According to hybrid DFT (HSE06), WMoTa$_{2}$N$_{4}$ in Amm2, orthorhombic has a compression modulus of 386 GPa.